Simulation summary

crystal & case & functional & remark & result \\
\hline
InGaZnO4 in the amorphous state & O atom (bonded to 2 In, 1 Ga and 1 Zn; 3.25 Å from the defect) at interstitial H (charge +1; as a hydroxyl; nearest metals Zn at 2.2 Å, Zn at 2.4 Å, Zn at 2.7 Å, In at 2.7 Å and In at 2.9 Å) & HSE06 on r2SCAN geometries & such values missed their lab check; a learned potential made the glass & C_Q(¹⁷O) -2.86 MHz \\
methylated amorphous SiO2 (a model of SiOCH), with 2.8 Si-CH3 and 1.4 OH per nm², carrying the product of O-H* + Ru(C6H6)(chd) → O-Ru(C6H6)(chd·H)* & H2 adsorbed, cell footprint 1.45 nm² & optB88-vdW//r2SCAN+rVV10 & not checked against measurements; one patch of a glass that a learned potential made; the slab may have a lower form & molecular ΔE_ads (negative for binding) -0.10 eV \\